Calculated properties

## germanium, V_Ge–C_Ge center, at the measured lattice, charge -1, spin 1/2, about Cs symmetry, nucleus: Ge with 1 C at 1.99 Å and 3 Ge at 2.48 to 2.51 Å, 1.99 Å from the atom with the most spin, mean of 3 alike
HSE06 results
remark: sensitive to the k-mesh; the isotropic part lacks core polarization
isotropic ⁷³Ge hyperfine constant: 12.6 MHz
⁷³Ge dipolar hyperfine constant T (A∥ = a_iso + 2T): -0.51 MHz

## zinc-blende GaP in F-43m, O on P's site next to Si on Ga's site, charge 0, atom: O with 1 Si at 1.62 Å and 1 Ga at 1.97 Å, part of the defect
r²SCAN ΔSCF results
remark: such values missed their lab check; one k-point can split like atoms by about 0.3 eV
O 1s core-level binding energy shift relative to substitutional O on the P site in charge state +1: -0.51 eV
initial-state component of the O 1s XPS chemical shift, referenced to oxygen substituting for phosphorus in the +1 charge state: -1.07 eV
final-state component of the O 1s CLS (vs. O_P with q = +1): 0.56 eV

## hydroxylated (-111)-oriented monoclinic HfO2 surface with 2.3 × 10¹⁴ terminal and 2.3 × 10¹⁴ bridging OH per cm², band of the Si-H stretch of SiH bonded to Hf and two O (one mode per cell) at the reacting site after the step O-H* + SiH3(NSi2H6) → O-SiH3* + disilazane, 1.3 nm² per periodic cell
r²SCAN+rVV10 results
remark: not checked against measurements; the product may have lower forms
IR band intensity per simulation cell (electric field along the surface normal): 53 km/mol

## amorphous HfF4 (a-HfF4), ligand transfer F* + HBr → Br* + HF, which hands Br to a top Hf atom (originally bonded to 6 F), 1.39 nm² slab cell
HSE06-D3(BJ)//r²SCAN+rVV10 results
remark: not checked against measurements; one site of one small amorphous model
pre-reaction adsorption energy, negative for a bound state: -0.47 eV
overall reaction energy, separated reactants to separated products: 0.06 eV
energy of reaction from the isolated reactants to the adsorbed products, without desorption: -0.37 eV
E_des of the gaseous product: 0.43 eV

## the gas-phase dissociative ionization e⁻ + Ni(OH)(dmap) → Ni(dmap)⁺ + OH + 2 e⁻, dmap: 1-dimethylamino-2-propoxo
B2GP-PLYP-D3(BJ)//ωB97X-D3(BJ) results
remark: not checked against measurements
minimum energy thermochemically required for the reaction at 0 K: 10.62 eV

## (110) surface of aluminum, initially bare, with 13.3 oxygen atoms added per square nanometer, recoil ejection of O from the surface, O knocked outward at 0° to the surface normal, no atom higher, 2 O-Al bonds to the substrate, 0.90 nm² supercell at 0 K
PBEsol on r²SCAN geometries results
remark: the same calculation in r2SCAN missed its lab check on differences between elements' cohesive energies
ΔE for removal of neutral O to infinity (all atoms frozen): 9.17 eV

## Ga vacancy near the interface of coherently strained Al0.5Ga0.5N on GaN(0001), 3.5 Å deep in Al0.5Ga0.5N, from interface 2 (N-polar (000-1) GaN against Al0.5Ga0.5N), 4-fold N coordinated
HISS results
remark: one site in one model; one charge is only metastable; the defect moves or rebonds away from this site; a broken-symmetry spin state; the same calculation in HSE06 missed its lab check
+2/+1 CTL relative to the GaN VBM: -0.07 eV

## β-gallium oxide in C2/m, Na_Ga, at the Ga site with 6 O neighbors (average distance 2.00 Å), spin moment 2 μB in the +2 charge state and 1 μB in the +1 charge state
HSE06 results
remark: the host also self-traps holes; such barriers missed their lab check, and real ones can be far lower
ΔE_b for hole capture, q = +1 (classical, from potential energy curves along the configuration coordinate): 0.06 eV
hole capture barrier from Marcus theory (initial charge state +1): 0.07 eV

## hydroxylated (101) face of α-cristobalite SiO2 with 4.9 OH nm⁻² present as single silanols, band of the C-H stretch of CH bonded to two C and Hf (5 modes per cell) at the reacting site before the step O-Hf(C5H5)(NMe2)(OH)* + H2O → O-Hf(C5H5)(OH)2* + HNMe2 (earlier: HfCp(NMe2)3 binds at O-H and loses NMe2 as HNMe2, then H2O replaces the grafted group's NMe2 with OH, releasing HNMe2), 1.6 nm² per periodic cell
r²SCAN+rVV10 results
remark: such values missed their lab check in r2SCAN+rVV10
mean harmonic wavenumber weighted by IR intensity: 3221 1/cm
Morse estimate of the anharmonic vibrational wave number: 3096 1/cm
harmonic frequency ω of the deuterated analog (D for H): 2391 1/cm

## Ge interface diffusion at the Ir(111) ∥ α-quartz SiO2(0001) CSL interface (O-terminated), surface cell ratio 13:4, misorientation 13.9°, ε1 = -0.4% and ε2 = -0.4% in SiO2
r²SCAN results
remark: this method missed its lab check; an idealized interface; metastable, as the host can rebuild around the defect
segregation energy from the energetically most favorable site in bulk iridium (negative if exothermic): -2.00 eV

## titanium nitride in Fm-3m, ordered alloy formed by replacing 1 out of every 8 Ti atoms with V, neutral Ti7VN8 cell of symmetry Fm-3m, in tension along [100], other stresses relaxed
PBEsol results
remark: may be of another magnetic state
true stress at 15% tensile strain: 35.4 GPa
true stress at 17.5% tensile strain: 34.7 GPa

## 2H-molybdenum disulfide in P63/mmc, P_S–Nb_Mo center, 2H polytype, at the measured lattice, charge 0, atom: S with 2 Mo at 2.40 Å and 1 Nb at 2.45 Å, 2.5 Å from the defect
r²SCAN ΔSCF results
remark: such values missed their lab check, which had only other elements
binding-energy shift of the S 2p photoemission peak from its position in the defect-free material: -0.52 eV
S 2p BE shift due to initial-state effects, relative to the perfect lattice: -0.52 eV
ΔE_B(S 2p) due to final-state effects (vs. the pristine host): 0.00 eV

## reaction Co(tmeda)Cl2* → CoCl2* + tmeda* on Co/Si-terminated CoSi2(110), tmeda: tetramethylethylenediamine
RPBE//rev-vdW-DF2 results
remark: the path may rise further; only an estimate, as no saddle converged
intrinsic activation energy of the surface step, from the adsorbed reactant: 0.30 eV
transition-state energy referenced to the vapour-phase reactant: 0.24 eV

## homogeneous gas-phase protolytic reaction between Ga(CH3)3 and HBr producing Ga(CH3)2Br and CH4
r²SCAN-D4//ωB97X-D3(BJ) results
molar reaction enthalpy Δ_rH at T = 298 K: -165.8 kJ/mol

## non-crystalline In-Ga oxide of metal composition In:Ga = 2:1, In atom (with a share of the trapped electrons; neighbours O at 2.09, 2.13 and 2.23 Å; nearest metal In at 2.83 Å; 3.17 Å from the defect) at interstitial H (charge -1; as a hydroxyl; nearest metals In at 2.8 Å, In at 2.9 Å, Ga at 2.9 Å, In at 3.0 Å and In at 3.1 Å)
r²SCAN results
remark: not checked against measurements; a learned potential made the glass; metals trap two of the electrons, and in HSE06 such forms are almost never as stable as charge +1; includes a lasting rearrangement of the glass; without the cell's charged background, about 0.2 eV higher per unit of positive charge; with the core hole its sign may differ
initial-state indium 1s core-electron binding energy minus its mean value in the film without defects: 0.20 eV
initial-state chemical shift of the In 1s XPS binding energy from the same atom's defect-free value: 0.17 eV

## BN in F-43m, Mn on B's site, charge +2, spin 1, about Td symmetry, nucleus: B with 4 N at 1.54 to 1.58 Å, 2.63 Å from the atom with the most spin, mean of 12 alike
PBEsol on HSE06 geometries results
isotropic hyperfine parameter a for ¹¹B: 6.53 MHz
dipolar hyperfine coupling T of ¹¹B (A∥ = a_iso + 2T): 1.74 MHz
¹¹B quadrupolar coupling constant C_Q: 0.88 MHz
net unpaired spin inside the atomic Voronoi polyhedron: 0.014 electrons

## rearranged bare C54-TiSi2(001) carrying 0.6 adsorbed S per nm², reaction 1/2 S2(g) → S(surface), 1.57 nm² slab cell
rev-vdW-DF2//r²SCAN+rVV10 results
remark: not checked against measurements; a rebuilt layer, which a real surface needn't reach
mean ΔE_rxn from zero up to this coverage: -2.87 eV

## Mo3Al in Pm-3n, Nb_Mo
optB86b-vdW on r²SCAN geometries results
remark: not checked against measurements
solution energy of Nb relative to bulk Nb and bulk Mo: -0.15 eV

## perovskite (SrTiO3)_8 containing 6 Sr-site Ba and 6 Ti-site Hf, unstressed Cm phase, single quasi-random configuration, pseudocubic frame with a ≤ b ≤ c
PBEsol results
remark: the same calculation in PBEsol on the r2SCAN+rVV10 structure missed its lab check
clamped-ion permittivity ε_∞,a: 4.99
clamped-ion permittivity along the b axis: 4.99
clamped-ion dielectric constant in the c direction: 4.83

## β-Si3N4(0001) with 6.0 NH2 and 6.0 NH per nm², etch step (*N)2(*NH)Si(SH) + HF(g) + H2O(g) → (*N)2(*NH)SiF + H2O(g) + H2S(g) (HF replacing SH, with H2O as the proton's relay), 1.50 nm² cell
transition-state theory on RPBE//r²SCAN+rVV10 results
remark: r2SCAN+rVV10 missed its lab check on barriers; a barrierless path may exist; a higher saddle may lie on the way
log10 of the elementary-step rate constant in s⁻¹ from the adsorbed state at T = 25 °C: -21.2
log10 of the elementary-step rate constant in s⁻¹ from the adsorbed state at T = 250 °C: -6.4

## Mo(C6H6)2 adsorbed on Mo(321) with an O precoverage of 10.8 nm⁻², slab cell with a surface area of 1.67 nm²
r²SCAN+rVV10//rev-vdW-DF2 results
remark: the same calculation in rev-vdW-DF2 missed its lab check on clean surfaces; includes a transfer of charge that depends on the cell, and is probably overstated; an adsorbed state may be short-lived; it may split as it lands
adsorption energy ΔE_ads (exothermic negative): -1.65 eV

## Si dangling bond (Si₂Ge back-bonds) near the interface of SiO2 with Si0.5Ge0.5(001) strained to the Si lattice, 0.8 Å into the Si0.5Ge0.5 from interface 2, total charge 0, reaction: Si-H + H′2 → Si-H′ + HH′
HISS results
remark: one path at one site in one model; the same calculation in HSE06 missed its lab check
E_a,fwd: 2.55 eV
reverse barrier: 2.18 eV
reaction energy, ΔE: 0.38 eV

## otherwise H-passivated C(110) diamond surface, reaction PH3(g) → PH2* + H* (dissociative adsorption) at two bonded surface atoms (bare C and bare C), in-plane supercell area 1.07 nm²
HSE06-D3(BJ)//r²SCAN+rVV10 results
remark: not checked against measurements
adsorption energy prior to reaction, negative for binding: -0.29 eV
energy change on going from the separated reactants to the product: -2.64 eV

## non-crystalline In-Zn oxide of metal composition In:Zn = 1:2, O atom (bonded to 2 In and 2 Zn; 3.47 Å from the defect) at an O vacancy holding one H (charge +1; as H on metal; the missing O was bonded to 1 In and 3 Zn; nearest metals Zn at 1.9 Å, Zn at 1.9 Å, In at 2.4 Å, Zn at 2.8 Å and In at 3.0 Å)
LAK on r²SCAN geometries results
remark: such values missed their lab check; a learned potential made the glass; includes a lasting rearrangement of the glass
C_Q (e²qQ/h) of ¹⁷O: 2.02 MHz

## [Hf(C2O4)2(OH)(H2O)2]⁻(aq), pentagonal bipyramidal, singlet, ligand bound by 4 carboxyl O; ligand, in any protonation state: oxalate
ωB97M-V/SMD//B3LYP-D4 with no outer waters results
energy of the highest occupied molecular orbital: -9.947 eV
LUMO energy (may be a diffuse state): 0.703 eV
ΔE_solv (continuum model): -389.7 kJ/mol
dipole moment μ about the centre of mass: 17.50 D

## gallium arsenide, Ta_Ga, charge 0, spin 1, about Td symmetry, nucleus: As with 4 Ga at 2.45 to 2.46 Å, 6.2 Å from the atom with the most spin, mean of 12 alike
DD-PBE0 on HSE06 geometries results
quadrupole coupling constant e²qQ/h of ⁷⁵As: -1.87 MHz
net unpaired spin inside the atomic Voronoi polyhedron: 0.004 electrons

## non-crystalline Ga-Zn oxide of metal composition Ga:Zn = 1:5, Zn atom (bonded to 4 O; 3.09 Å from the defect) at an O vacancy holding one H (charge +1; as H on metal; the missing O was bonded to 1 Ga and 3 Zn; nearest metals Zn at 1.9 Å, Ga at 2.0 Å, Zn at 2.0 Å, Zn at 2.4 Å and Zn at 3.1 Å)
r²SCAN results
remark: such values missed their lab check; a learned potential made the glass
⁶⁷Zn quadrupolar coupling constant C_Q: 19.2 MHz
electric field gradient asymmetry parameter: 0.78

## the reaction Ru(chd)(CO)3* → Ru(cyclo[CH2CHCHCHCHCH])(CO)3* + H* on Ru(10-15) precovered with 5.9 NH per nm², 1.69 nm² cell, chd: 1,3-cyclohexadiene
harmonic transition-state theory on RPBE//rev-vdW-DF2 results
remark: the layer rearranges into a higher form than its reference, and a lower one may exist; the search may have missed a lower arrangement of the layer; DFT didn't follow the whole path; may be too fast, as any rise to the separated fragments isn't counted
base-10 logarithm of the reaction probability per incident gas molecule at 300 °C, if not blocked by the layer: -16.0

## a parallel bilayer of MgCl2 on ZrS2 sliding from AbC AbC to AbC BcA stacking, sites lettered from the bottom, anions in capitals, strained to a common lattice
rev-vdW-DF2 results
remark: not checked against measurements; this method probably binds layers somewhat too strongly
interlayer binding energy, AbC AbC stacking: 14.72 meV/Å²
interlayer sliding barrier out of the AbC AbC stacking: 16.15 meV per unit cell
areal sliding energy barrier out of AbC AbC stacking: 1.400 meV/Å²
interlayer sliding barrier out of the AbC BcA stacking: 6.03 meV per unit cell

## Sn-substituted Pbca Hf0.5Zr0.5O2 (antipolar orthorhombic), Sn/(all cations) = 6.25%, epitaxially strained to the (001) plane of the polar phase at -2% biaxial strain, in its own lowest-energy orientation, single Hf15Zr15Sn2O64 SQS
HSE06 on r²SCAN+rVV10 geometries results
remark: not checked against measurements
relative energy with respect to the ferroelectric Pca2_1 film: -39.3 meV per formula unit

## zinc selenide, C_Se, -2 charge state, 1 × 10²⁰ defects per cm³, excluding phonon scattering by free carriers
r²SCAN + T-matrix and Boltzmann transport results
remark: this method missed its lab check on dopants that give free carriers
lattice thermal conductivity κ_L at 300 K in the mass-only approximation for defect scattering: 16.6 W/m-K

## non-crystalline In-Ga oxide of metal composition In:Ga = 3:1, H atom (of a hydroxyl; nearest O at 0.973 and 1.98 Å; its O has Ga at 2.05 Å (which has 6 O), In at 2.15 Å (6 O)) at interstitial H (charge +1; as a hydroxyl; nearest metals Ga at 2.2 Å, In at 2.6 Å, In at 3.0 Å, Ga at 3.1 Å and In at 3.2 Å)
LAK on r²SCAN geometries results
remark: such values missed their lab check, which had only other elements; a learned potential made the glass
²H quadrupole coupling constant C_Q: 0.274 MHz
electric field gradient asymmetry parameter: 0.07